Computed values

Task: estimate the GGA-PBE result for 2H-AlN.
Answer: calculated VBM–CBM gap 4.17 eV
When it is measured, the band gap is 6.02 eV.